Crystal & Symmetry & Case & Method & Remark & Calculated band gap [eV] \\
\hline
SrB$_{2}$MnO$_{6}$ & R-3 & magnetic moments in a 120° spiral & HSE06 & - & 3.86 \\
Ag$_{3}$Cs$_{2}$I$_{2}$Br$_{3}$ & C2/m & - & PBEsol & doubtful: it relaxed to a cell whose proportions differ from the given one's by over 8% & 2.13 \\
Au$_{5}$Hf$_{3}$ & P4/mmm & - & BEEF-vdW & - & 0.00 \\
NiTaTiSi$_{5}$ & P4/mmm & - & HSE06 & - & 0.00 \\
Ga$_{2}$IrSc$_{5}$ & I4/mmm & lattice parameters set to Ti$_{5}$IrGa$_{2}$ values & r2SCAN & - & 0.00 \\
Cd$_{6}$S$_{2}$SeTe$_{3}$ & P3m1 & - & r2SCAN & - & 0.44 \\
Zr2Hf2S7Se & Cm & at 4 GPa & HSE12s & - & 0.88 \\
CSe$_{2}$ & Cmce & at p = 0.5 GPa & DD-PBE0 & - & 3.04 \\
Nb$_{3}$TiS$_{4}$Se$_{4}$ & P3m1 & at p = 4.5 GPa & HISS & - & 0.00 \\
SeO$_{2}$Cl$_{2}$ & Fdd2 & at p = 4 GPa & DD-RSH-CAM & - & 5.41 \\
Al$_{2}$CdTe$_{4}$ & P-42m & lattice parameters set to ZnAl$_{2}$Te$_{4}$ values & SCAN0 & - & 3.05 \\
Pt2P & P4/mmm & - & SCAN & - & 0.00 \\
CuPdPtMo & F-43m & - & PBEsol & - & 0.00 \\
Fe6PtPdNi2 & P4mm & -4.5% biaxial strain in the (001) plane & PBEsol+DMFT & - & 0.00 \\
Al$_{3}$PtMn$_{2}$ & Pmmm & magnetic moments in a 90° spiral & r2SCAN & doubtful: it relaxed to a cell whose proportions differ from the given one's by over 8% & 0.00 \\
Pt6FeCo5 & Immm & - & PBEsol & - & 0.00 \\
LiNbO2 & P63/mmc & -3.6% uniaxial strain along [11-20] & HSE06 & - & 2.23 \\
Sb$_{2}$S$_{7}$ & P-1 & - & HSE06+D3(BJ) & - & 1.94 \\
Al$_{2}$Cr$_{3}$TaC$_{2}$ & P3m1 & - & PBEsol & - & 0.00 \\
ZnSnSe$_{2}$ & - & freestanding sheet, biaxial in-plane strain ε = +1.2% & WC & - & 1.21 \\
TaAlPb$_{2}$O$_{6}$ & P4/mmm & - & LDA (VWN) & - & 1.44 \\
AgAu2CoIn2 & P3m1 & - & PBEsol & - & 0.00 \\
Y2PbSi & Amm2 & - & MS1 & - & 0.00 \\
Mn$_{2}$NiS$_{4}$ & C2/m & - & LDA & not the ground state & 0.00 \\
CaCu6Ga2 & P4/mmm & on the lattice of CaCu6Si2 & r2SCAN & - & 0.00 \\
C$_{5}$FeS$_{5}$ & C2/c & at p = 2 GPa & HSE12 & - & 2.67 \\
Nb$_{2}$SnCa$_{3}$O$_{9}$ & P-3m1 & - & r2SCAN & - & 0.00 \\
Sr2Ga2Bi & Cmmm & - & HSEsol+SOC & - & 0.00 \\
Sr$_{2}$CdPBi & Cmc2$_{1}$ & lattice parameters set to Ca$_{2}$CdPBi values & HSE06 & - & 0.75 \\
Rh$_{3}$CoAs$_{4}$P$_{4}$ & P1 & - & LAK & - & 0.47 \\
Au$_{2}$Mo & Immm & - & HSE06 & - & 0.00 \\
ordered Tl$_{2}$Se$_{2.5}$Te$_{0.5}$ & I4/m & at p = 1 GPa & r2SCAN & - & 0.00 \\